Calculated properties

Formula & System & Functional & Remark & Result \\
\hline
bare AlN(10-10) & ordered monolayer of the thiol C12H26S (R-SH → RS* + H*, R = dodecyl, H* on a surface anion), 4.32 molecules per nm², 2 per cell & BEEF-vdW on rev-vdW-DF2 geometries & this kind of calculation missed its lab check; such changes were mostly too negative & ΔWF upon coating (vacuum-level offset, band bending not included) -0.30 eV \\
hydroxylated α-quartz SiO$_2$(0001) (9.7 geminal silanols/nm²) & ordered monolayer of the silanetriol C12H28O3Si (O-H* + R-Si(OH)3 → O-Si(OH)2R* + H2O, R = dodecyl), 4.87 × 10¹⁴ molecules/cm², 1 per cell & r²SCAN+rVV10 on rev-vdW-DF2 geometries & this kind of calculation missed its lab check; such changes were mostly too negative; the silanes aren't cross-linked; includes a rearrangement of the surface & ΔWF upon coating (vacuum-level offset, band bending not included) -1.51 eV \\
TiO$_2$(101) (anatase, clean surface) & ordered monolayer of the carboxylic acid C5H10O2 (R-COOH → RCOO* + H*, R = butyl, H* on a surface anion), 3.45 × 10¹⁴ molecules/cm², 2 per cell & optB88-vdW on rev-vdW-DF2 geometries & this kind of calculation missed its lab check; such changes were mostly too negative & ΔWF upon coating (vacuum-level offset, band bending not included) -1.24 eV \\
clean tantalum (110) surface & ordered monolayer of the phosphonic acid C12H27O3P (R-PO(OH)2 → RPO3H* + ½ H2, R = dodecyl), 5.21 × 10¹⁴ molecules/cm², 2 per cell & optB88-vdW on rev-vdW-DF2 geometries & this kind of calculation missed its lab check; such changes were mostly too negative; noisy by about 0.05 eV & overlayer-induced change in work function ΔW -2.69 eV \\
bare Cu2O(111) & ordered monolayer of the thiol C12H10S (R-SH → RS* + H*, R = biphenyl-4-yl, H* on a surface anion), 4.84 molecules per nm², 3 per cell & r²SCAN+rVV10 on rev-vdW-DF2 geometries & this kind of calculation missed its lab check; such changes were mostly too negative; a non-stoichiometric surface may be more stable; the molecules pull a cation off the surface, and may etch it & ΔWF upon coating (vacuum-level offset, band bending not included) -1.45 eV \\
bare Mo(110) & ordered monolayer of the alkyne C6H10 (R-C≡CH → RCC* + ½ H2, R = butyl), 4.09 molecules per nm², 2 per cell & rev-vdW-DF2 & this kind of calculation missed its lab check; such changes were mostly too negative & overlayer-induced change in work function ΔW -0.88 eV \\
clean alpha-Al$_2$O$_3$ (0001) & ordered monolayer of the sulfonic acid C6H6O3S (R-SO3H → RSO3* + H*, R = phenyl, H* on a surface anion), 3.41 × 10¹⁴ molecules/cm², 2 per cell & r²SCAN+rVV10 on rev-vdW-DF2 geometries & this kind of calculation missed its lab check; such changes were mostly too negative & ΔWF upon coating (vacuum-level offset, band bending not included) -0.53 eV \\
clean cobalt (0001) surface & ordered monolayer of the alkyne C10H18 (R-C≡CH → RCC* + ½ H2, R = octyl), 3.81 × 10¹⁴ molecules/cm², 1 per cell & optB88-vdW on rev-vdW-DF2 geometries & this kind of calculation missed its lab check; such changes were mostly too negative; noisy by about 0.05 eV & overlayer-induced change in work function ΔW -1.20 eV \\